Simulation summary

At the PBEsol level, Ni2Pt4CoFe (Pmmm, no. 47) (SL with (m, n) = (1, 1)) shows a mean interatomic distance between cobalt and its 12 nearest neighbouring atoms of 2.639 angstrom.